Simulation summary

TiZnH6 (Fm-3m)
functional: PET-MAD-S 1.6 (machine-learned potential)
remark: doubtful: the cell is unstable against strain in DFT
longitudinal acoustic velocity (polycrystalline average): 6.356 km s⁻¹
transverse wave speed c_T in a polycrystalline solid: 3.502 km s⁻¹
Debye temperature from elastic constants: 520.0 K

Au2AgK2FrP2 (C2/m)
functional: PBEsol
longitudinal acoustic velocity (polycrystalline average): 2.592 km s⁻¹
transverse wave speed c_T in a polycrystalline solid: 1.395 km s⁻¹
Debye temperature from elastic constants: 154.3 K

Ag7Cu (Fm-3m)
functional: MACE-MPA-0 (machine-learned potential)
longitudinal acoustic velocity (polycrystalline average): 3.557 km s⁻¹
transverse wave speed c_T in a polycrystalline solid: 1.688 km s⁻¹
Debye temperature from elastic constants: 218.3 K

Cs2SbF6 (Fm-3m)
functional: SevenNet-0 (machine-learned potential)
longitudinal acoustic velocity (polycrystalline average): 2.131 km s⁻¹
transverse wave speed c_T in a polycrystalline solid: 1.076 km s⁻¹
Debye temperature from elastic constants: 125.8 K

GaAl3 (Pm-3m)
functional: MACE-MPA-0 (machine-learned potential)
longitudinal acoustic velocity (polycrystalline average): 5.278 km s⁻¹
transverse wave speed c_T in a polycrystalline solid: 2.331 km s⁻¹
Debye temperature from elastic constants: 306.2 K

Zn2Si (Fm-3m)
functional: PET-OMAD-S (machine-learned potential)
longitudinal acoustic velocity (polycrystalline average): 4.275 km s⁻¹
transverse wave speed c_T in a polycrystalline solid: 1.312 km s⁻¹
Debye temperature from elastic constants: 175.1 K

Cu3Cr (Pm-3m), using the CrIr3 cell parameters
functional: PET-OMat-S (machine-learned potential)
longitudinal acoustic velocity (polycrystalline average): 4.003 km s⁻¹
transverse wave speed c_T in a polycrystalline solid: 2.003 km s⁻¹
Debye temperature from elastic constants: 278.2 K

InCoPd2 (P4/mmm)
functional: r2SCAN
longitudinal acoustic velocity (polycrystalline average): 4.667 km s⁻¹
transverse wave speed c_T in a polycrystalline solid: 2.365 km s⁻¹
Debye temperature from elastic constants: 316.8 K

calcium (Ca) (I4/mmm)
functional: MEAM (force field)
remark: doubtful
longitudinal acoustic velocity (polycrystalline average): 4.930 km s⁻¹
transverse wave speed c_T in a polycrystalline solid: 3.074 km s⁻¹
Debye temperature from elastic constants: 287.9 K
observed: Ca (fcc (A1), Fm-3m): longitudinal speed of sound 4180 m/s (348 K); Ca (phase not stated): Debye temperature 226 K (22 to 62 K, calorimetric, fit over the temperature range); Ca (α (Cu type, fcc), Fm-3m): transverse speed of sound 2210 m/s

Zn4N (Pm-3m)
functional: PET-OMAD-S (machine-learned potential)
longitudinal acoustic velocity (polycrystalline average): 4.266 km s⁻¹
transverse wave speed c_T in a polycrystalline solid: 1.607 km s⁻¹
Debye temperature from elastic constants: 226.9 K

GaIn3Sb4 (I-42m)
functional: PET-OMat-S (machine-learned potential)
longitudinal acoustic velocity (polycrystalline average): 3.399 km s⁻¹
transverse wave speed c_T in a polycrystalline solid: 1.873 km s⁻¹
Debye temperature from elastic constants: 190.4 K

PtEu (P63/mmc)
functional: r2SCAN
longitudinal acoustic velocity (polycrystalline average): 3.160 km s⁻¹
transverse wave speed c_T in a polycrystalline solid: 1.585 km s⁻¹
Debye temperature from elastic constants: 179.5 K